First-principles data

At the PET-MAD (a learned potential) level, interfacial Si migration in Si(110)/SiO<sub>2</sub> (model A, entry 8, route Si(0)-C-O, C-substituted Si(+3) site, Si-Si = 2.34 Å, Si-O-Si = 134 deg) shows a reaction energy of the hop of -2.13 eV and an E<sub>mig</sub> of 0.416 eV.

At the PET-MAD (a learned potential) level, the germanium atom moving along the Si⁰–Si³⁺–O pathway in model A of the interface between (110) silicon and SiO<sub>2</sub> (entry 1, with Si–Si distance 2.33 Å and Si–O–Si angle 125°) shows a reaction energy of the hop of -0.146 eV and an E<sub>mig</sub> of 0.21 eV.

According to r2SCAN (VASP, relaxed, arrangements: 3), B hopping along Si³⁺-O-Ge(for Si⁴⁺) at a Si(001)/SiO2 interface, model B (across 5: Si-O-Si 137°) has a reaction energy of the hop of -1.99 eV and an E<sub>mig</sub> of 0 eV.

According to PET-MAD (a learned potential), S migrating along O-Si⁴⁺-O in a-SiO<sub>2</sub> (model D, around site 40, Si-O-Si angles 123° and 128°) has a reaction energy of the hop of 3.62 eV and an E<sub>mig</sub> of 4.78 eV.

At the PET-MAD (a learned potential) level, Si hopping along Si⁰-Si³⁺-O at a Si(001)/SiO2 interface, model A (entry 1: Si-Si 2.39 Å, Si-O-Si 118°) at +2.4% strain shows a reaction energy of the hop of 1.29 eV and an E<sub>mig</sub> of 1.29 eV.

At the PET-MAD (a learned potential) level, a-SiO<sub>2</sub> model B, O migration path NH-Ge-CH<sub>2</sub> (two O replaced by NH and CH<sub>2</sub>, Si(4+) replaced by Ge, around #1, Si-O-Si 117 and 130 deg, strain -2.1%) shows a reaction energy of the hop of -1.51 eV and an E<sub>mig</sub> of 2.47 eV.

According to PET-MAD (a learned potential), the S jump along Ge–Si⁺–O (substitutional Ge at the Si⁰ site) at the model C Si(110)–SiO<sub>2</sub> interface (entry 45: Si–Si = 2.39 Å, Si–O–Si = 141°) has a reaction energy of the hop of 1.32 eV and an E<sub>mig</sub> of 1.62 eV.

According to HSE06, the C diffusion hop along (NH)_O–Ge_Si–(NH)_O in Si(001)/SiO<sub>2</sub> interface model A at a strain of -3.0% (Ge on the Si⁴⁺ site, around site 4, ∠Si–O–Si = 126° and 162°) has a reaction energy of the hop of 1.65 eV and an E<sub>mig</sub> of 3.64 eV.